optB88-vdW run on Ba3Ca3As4P2 (space group R32) (remark: doubtful: it includes the strain energy of another functional's geometry) finished: mixing enthalpy with respect to P-6m2 BaCaAs2 and P-6m2 BaCaP2 = 8.298 meV per atom
r²SCAN run on MgScZr2 (space group P4mm), (110) facet, 11.1 Å film finished: work function Φ = 3.5 eV
r²SCAN run on Mo3Al2C (space group P4132), (001) facet, 6.8 Å film finished: electronic DOS in a window of about ±0.2 eV centered on the Fermi energy = 0.631 states/eV per atom
HSE run on AgBiSF2 (space group Cmcm), (110) facet, 11.0 Å film finished: E_vac − E_CBM = 2.9 eV
HISS run on Sr2AgCu3As4 (space group C222) finished: electronic DOS in a window of about ±0.4 eV centered on the Fermi energy = 0.224 states/eV per atom
MS-B86bl run on Cs2US4 (space group I4/mmm), Ta_U, 1 in 5 (remark: doubtful: the moment doesn't fit the electron count, so bands are partly filled on this k-mesh) finished: cell spin magnetic moment = 0.515 Bohr magnetons, largest atomic spin magnetic moment = 0.035 Bohr magnetons
r²SCAN run on discandium carbide (space group P-3m1), Li_Sc, 1 in 18 finished: substitution energy = 1.5 eV
HSE run on Nb10LiGa7 (space group Cm), close pair finished: electronic DOS in a window of about ±0.4 eV centered on the Fermi energy = 0.398 states/eV per atom